SrNi<sub>2</sub>Ge in R-3m | PBEsol | DOS near E<sub>F</sub> (about ±0.2 eV) 0.631 states/eV per atom | mean Fermi speed 4.894 10⁵ m/s
CsHBr2 in I4/mcm | PET-MAD-S 1.6 (machine-learned potential) | G<sub>H</sub> 5.86 GPa | Hill Young's modulus E<sub>H</sub> 15.00 GPa | C11 19.80 GPa | C12 9.51 GPa | C13 7.78 GPa | C33 14.47 GPa
Sn3Ge6Si in Cm, Pb substituting for Sn (site 1 of 3), 1 in 9 | LDA | DOS near E<sub>F</sub> (about ±0.4 eV) 0.061 states/eV per atom
Ba3ScTi2O9 in P-3m1, neutral Ti vacancy, 30-atom cell | SOGGA (remark: doubtful: a missing or small moment may come from starting with too little spin, or none) | DOS near E<sub>F</sub> (about ±0.4 eV) 0.612 states/eV per atom | spin polarisation near the Fermi level -4.42 % | total magnetization of the cell 0.239 μB | maximum local spin moment 0.052 μB
ordered CaAl<sub>1.5</sub>Ga<sub>2.5</sub> in C222 | LDA (remark: doubtful: it includes the strain energy of another functional's geometry) | mixing enthalpy with respect to I4/mmm CaAl<sub>4</sub> and I4/mmm CaGa<sub>4</sub> -60.35 meV atom⁻¹
VW(100) surface in Cmmm, d<sub>slab</sub> = 7.7 Å | WC (remark: doubtful: it includes the strain energy of another functional's geometry) | E<sub>surf</sub> 3.88 J/m2
ordered Sn<sub>0.2</sub>Ge<sub>0.8</sub> in I4<sub>1</sub>/a, In-on-Sn substitution (In<sub>Sn</sub>), 1 out of 6 | r2SCAN | ΔE<sub>sub</sub> 0.29 eV
pyrite-type SnO2 in Pa-3, Mo substituting for Sn, 12.5% Mo | AM05 (remark: doubtful: the moment doesn't fit the electron count, so bands are partly filled on this k-mesh) | total magnetization of the cell 1.531 μB | maximum local spin moment 1.076 μB
ScMnF<sub>5</sub> in C2/c | HSE06 | calculated widest band gap in the vicinity of the Fermi level 5.465 eV | calculated energy gap between occupied and unoccupied states 5.465 eV | maximum local spin moment 4.375 μB
Li2TeS3 in P21/c, (001) surface, 11.5 Å film | r2SCAN | electron affinity (EA) 4.44 eV
ordered Sc<sub>0.5</sub>In<sub>0.25</sub>Al<sub>0.25</sub>N in Cmmm, neutral N vacancy (V<sub>N</sub>) (next to 2 Al, 2 In and 2 Sc), simulation box of 48 atoms | r2SCAN | mean outward displacement of first-shell atoms from the defect site 0.071 Å | largest host-atom relaxation distance 0.246 Å
antifluorite Li2S in Fm-3m, (110) surface, 10.1 Å film | r2SCAN | electron affinity (EA) 1.69 eV